DFT results

Within transition-state theory on optB88-vdW//r²SCAN+rVV10 (no better than guessing on published processes), the initial uptake of tetrakis(dimethylamido)zirconium after the inhibitor bis(dimethylamino)dimethylsilane (100 Pa; a layer with a one-molecule gap in each cell wherever it stays) on bare Cu(111) vs. a-SiO2 (4.1 OH/nm²) (p_precursor = 10 Pa) (remark: r2SCAN+rVV10 missed its lab check on sticking probabilities; first steps on ideal surfaces, not a film's selectivity; one patch of a glass that a learned potential made; the slab has a lower form; this approach missed its lab check on selectivity; uptake on Cu(111) may be too high; uptake on SiO2 may be too high) is found to have a log10 of the relative uptake rate on Cu(111) versus SiO2 at 150 °C of 0.0, a log10 of the relative uptake rate on Cu(111) versus SiO2 at 250 °C of -0.1 and a log10 of the relative uptake rate on Cu(111) versus SiO2 at 350 °C of -0.9.